Calculated properties

Within mTASK, tetragonal FePtNi2 in No. 119 is found to have a magnetic moment per atom of 1.33 μ_B/atom.
Within r²SCAN, the (110) surface of RhCo2Ni2Al5 in P4/mmm (8.1 Å film) is found to have a magnetic moment per atom of 0.14 μ_B/atom.
Within r²SCAN+D3(BJ)-ATM, orthorhombic copper(II) tantalate in No. 44 is found to have a magnetic moment per atom of 0.11 μ_B/atom.
hexagonal triiron aluminide(10-11) in No. 194 (film thickness 9.0 Å) was studied in LDA, where its magnetic moment per atom equals 1.81 μ_B/atom.
Within LDA, a (101)-oriented film of Fe2Co2Pd (thickness: approx. 11 Å, indexing: ordered cell, substitution: Pt for outermost Co) (remark: doubtful: the cells may differ in a second way, such as a distortion that only some of them made, so their differences needn't come from the stated change) is found to have a magnetic moment per atom of 1.71 μ_B/atom.
trigonal SrCuO6I(11-20) in No. 149 (film thickness 7.7 Å) was studied in r²SCAN, where its magnetic moment per atom equals 0.07 μ_B/atom.
Within PBEsol+SOC, the (100) surface of Mn2AlSi in I4/mmm (3.7 Å film) is found to have a magnetic moment per atom of 1.49 μ_B/atom.
Within LDA, tetragonal Tl2MnBrCl5 in No. 107 is found to have a magnetic moment per atom of 0.33 μ_B/atom.
Within GGA-PBEsol, monoclinic IrNi5(100) in No. 12 (film thickness 15.0 Å) is found to have a magnetic moment per atom of 0.55 μ_B/atom.
Within r²SCAN+rVV10, trigonal Rh7Co2(0001) in No. 162 (film thickness 12.8 Å) (remark: not the ground state) is found to have a magnetic moment per atom of 0.90 μ_B/atom.
Within GGA-PBEsol, monoclinic ordered MnCoSi0.25Ge0.75 in No. 6 is found to have a magnetic moment per atom of 1.18 μ_B/atom.
The (001) surface of Sr2CuP2O8 in C2/m (12.6 Å film) was studied in HSE (remark: not the ground state), where its magnetic moment per atom equals 0.08 μ_B/atom.
Within GGA-PBEsol, tetragonal ScFeSi(100) in No. 129 (film thickness 9.7 Å) is found to have a magnetic moment per atom of 0.19 μ_B/atom.
orthorhombic PuOsB4 in No. 65 was studied in HISS (remark: not the ground state), where its magnetic moment per atom equals 0.83 μ_B/atom.
trigonal NaTl2CrCl6(11-20) in No. 164 (film thickness 6.9 Å) was studied in r²SCAN, where its magnetic moment per atom equals 0.30 μ_B/atom.
WCoPt2 in I4/mmm was studied in HSE03, where its magnetic moment per atom equals 0.64 μ_B/atom.
orthorhombic Hf3TiMn3Ir in No. 47 was studied in GGA-PBEsol, where its magnetic moment per atom equals 0.15 μ_B/atom.
Within HSE, a nanosheet of monoclinic RhMnSe4 in No. 10 (1L) is found to have a magnetic moment per atom of 0.38 μ_B/atom.
tetragonal Mg4MnPd5(110) in No. 123 (film thickness 6.4 Å) was studied in HSE (remark: not the ground state), where its magnetic moment per atom equals 0.45 μ_B/atom.
Within r²SCAN-L, BaSrNiO4 in Cmcm is found to have a magnetic moment per atom of 0.08 μ_B/atom.
A nanosheet of monoclinic MnNi2S6 in No. 12 (2-layer) was studied in HSE, where its magnetic moment per atom equals 0.33 μ_B/atom.
orthorhombic MnRhP(010) in No. 62 (film thickness 5.4 Å) was studied in HSE (remark: doubtful: the result may owe much to the strain of another method's geometry), where its magnetic moment per atom equals 1.24 μ_B/atom.
rhombohedral V7Fe6(10-11) in No. 166 (film thickness 11.9 Å) was studied in GGA-PBEsol (remark: doubtful), where its magnetic moment per atom equals 0.35 μ_B/atom.
Within LDA+SOC, monoclinic Cr2ZrS4 in No. 12 is found to have a magnetic moment per atom of 0.80 μ_B/atom.
Within r²SCAN, orthorhombic BaAu2VSe4 in No. 23 is found to have a magnetic moment per atom of 0.13 μ_B/atom.
Within r²SCAN, tetragonal CoPt2Ni in No. 123 is found to have a magnetic moment per atom of 0.93 μ_B/atom.
orthorhombic V2FePt3(010) in No. 65 (film thickness 11.3 Å) was studied in r²SCAN (remark: not the ground state; doubtful: the run may have ended in a false, metastable or unconverged electronic or spin state), where its magnetic moment per atom equals 0.82 μ_B/atom.
Within mBJ, trigonal Ba2NiF6 in No. 164 is found to have a magnetic moment per atom of 0.22 μ_B/atom.
Within r²SCAN, Ag2PdCoF6 in P-1 is found to have a magnetic moment per atom of 0.30 μ_B/atom.
The (110) surface of CsUAuTe3 in Cmcm (12.5 Å film) was studied in LDA, where its magnetic moment per atom equals 0.33 μ_B/atom.
Within BEEF-vdW, cubic CoNiZnGe in No. 216 is found to have a magnetic moment per atom of 0.23 μ_B/atom.
Within HSEsol, a (110) film of MgNbCo2 (about 11 Å thick, with In for the outermost Mg) is found to have a magnetic moment per atom of 0.46 μ_B/atom.